DFT results

Al1 Au1 Zr1 (space group #216) was studied in r²SCAN, where its E_f equals -0.67 eV atom⁻¹.
Within B1WC, Ag1 Au1 Li2 S4 Zr1 (space group #23) is found to have a calculated Eg^dir of 2.889 eV.